We ran r2SCAN+rVV10 on an uncharged 180° domain wall in an SnS-type monolayer of Sn2STe (Sn and S above, Sn and Te below) (started on a row with an upper metal, two walls per 6 cells) (remark: not checked against measurements; the wall may be at a saddle, and functionals differ widely) and found that its domain-wall energy per unit length (negative when stripes are favoured) is 68.80 meV/Å and its maximum polar displacement within a domain as a fraction of the single-domain value is 1.06.